Computed values

compound & space group & case & functional & remark & result \\
\hline
Nb5N6 & P63/mcm & +3% biaxial strain in the (0001) plane & PBEsol & - & electronic DOS in a window of about ±0.4 eV centered on the Fermi energy 0.328 states/eV per atom; E$_{strain}$ 33.83 meV/atom; half-trace of the in-plane stress tensor (compression negative) 15.88 GPa \\
Mo$_3$NbS$_8$ & Imm2 & +2.4% (010) biaxial strain, out-of-plane dimension fixed & r2SCAN+D3(BJ) & doubtful & electronic DOS in a window of about ±0.4 eV centered on the Fermi energy 0.220 states/eV per atom \\